Q: What does r2SCAN give for rhombohedral F6MgSi (R-3) (gap: HSE06, wavelength: 157, thickness: 500)?
A: The theoretical Kane parameter E_p for the transition across the lowest direct bandgap is 0.00 eV.

Task: estimate the r2SCAN result for rhombohedral Mg3S5Sr2 (R-3m).
Answer: theoretical band gap E_g 3.00 eV